beta-Si3N4 (P63/m), La on Si's site, charge -1, La relaxed off the site, like an interstitial beside a vacancy, no free-carrier scattering, 1e20 defects/cm³ by HSE06 (partly with r2SCAN force constants) + T-matrix and Boltzmann transport (remark: the same calculation in r2SCAN missed its lab check on dopants that give free carriers; the defect's scattering is probably a little low; this method makes the pure crystal's conductivity far too high) => mean phonon-defect scattering rate (2 THz) 15 ns⁻¹, mean phonon-defect scattering rate (3 THz) 120 ns⁻¹, mean phonon-defect scattering rate (4 THz) 63 ns⁻¹, mean phonon-defect scattering rate (6 THz) 180 ns⁻¹, mean phonon-defect scattering rate (8 THz) 240 ns⁻¹, mean phonon-defect scattering rate (12 THz) 200 ns⁻¹
C$_2$H$_2$(ads) → 2 CH(ads) on Ir(111) with 16.5 preadsorbed Si atoms per nm², lateral cell area: 1.03 nm² by harmonic transition-state theory on optB88-vdW//rev-vdW-DF2 (remark: the same calculation in rev-vdW-DF2 missed its lab check on clean surfaces' barriers; the layer has a lower arrangement that the search missed; the surface itself rearranges; the layer is metastable) => log10 of the reaction probability per collision from the gas (300 °C) 0.0